LDA predicts that Ir3PtSn8 (Pm-3m) (remark: doubtful: it includes the strain energy of another functional's geometry) has a formation energy per atom of -0.36 eV/atom.

r2SCAN predicts that InAl2B2N5 (#44) (uniaxial strain ∥ [001]: -3%) has a computed smallest valence-to-conduction band gap at the same k-point of 2.843 eV.

r2SCAN predicts that Ba3Hf2SnO9 (#164) (at the lattice parameters of Ba3Ti2SnO9) has a computed energy gap of 5.21 eV.

HSE06 gives CsZn2BO3Cl2 (#155) ((0001) in-plane biaxial strain of -1.5%, no out-of-plane cell relaxation) a computed energy gap of 5.57 eV.